First-principles data

Compound, Symmetry, Method, Remark, Heat of formation [eV atom⁻¹]
CsSSe2V, "P-1, No. 2", WC, doubtful: it includes the strain energy of another functional's geometry, -0.9
ordered Sn0.5Si0.5S2, "I-4, No. 82", r²SCAN, -, -0.6
YLaSi2, Amm2, PET-OMat-S (machine-learned potential), -, -0.8
Fe2AsPTe2, P-1, GGA-PBEsol, -, -0.4